Simulation summary

Within r²SCAN+rVV10, tetragonal Al4FeMn (No. 123) is found to have a formation energy of -0.2 eV per atom.
Within r²SCAN, Zr2BSb (P63/mmc) is found to have a shear modulus of 65 GPa and a Young's modulus of 165 GPa.
Within r²SCAN, the (210) tetragonal O4Pb2Pt surface (No. 135) (remark: perhaps lowered by a distortion) is found to have a surface energy of 0.5 J/m².
the (0001) hexagonal Fe6Ge6Zr surface (No. 191) was studied in r²SCAN, where its surface energy equals 1.4 J/m².
monoclinic CHf4O (No. 14) was studied in r²SCAN, where its volume equals 16 Å³ per atom.
LiRa3Ti5Ta3O21 (Cmc21) was studied in r²SCAN, where its density equals 7.06 g/cm³, its energy above competing phases equals -3 meV/atom and its cohesive energy equals 6.70 eV/atom.
DyNiAl (P-62m) was studied in r²SCAN, where its volume equals 18 Å³ per atom.
Ru2Ge (Pnma) was studied in r²SCAN, where its volume equals 14 Å³ per atom.